{"formula": "MoOI3 adsorbed on Mo(321)", "xc": "rev-vdW-DF2", "remark": "this method missed its lab check on binding energies; a pose with a barely broken bond is lower; some starts fell apart, so it may be short-lived", "harmonic free energy of adsorption at 10 Pa (200 °C) [eV]": -5.95, "harmonic free energy of adsorption at 10 Pa (300 °C) [eV]": -5.63, "harmonic free energy of adsorption at 10 Pa (400 °C) [eV]": -5.32}